Calculated properties

When Sr2PdPt3As4 in P-4m2 is calculated with r2SCAN, the unscreened plasma energy of free electrons is 3.97 eV, the least unscreened plasma energy over polarisations is 2.57 eV, the lowest plasmon is 15.01 eV, the plasmonic quality −ε1/ε2 at 633 nm is 0.65, the sunlight absorbed by an opaque piece is 43 % and the daylight through a 10 nm film is 47 %.

We ran r2SCAN on ScHfRh2 in P4/mmm and found that its unscreened plasma energy of free electrons is 5.84 eV, its least unscreened plasma energy over polarisations is 5.64 eV, its lowest plasmon is 12.14 eV, its plasmonic quality −ε1/ε2 at 633 nm is 0.26, its sunlight absorbed by an opaque piece is 44 % and its daylight through a 10 nm film is 47 %.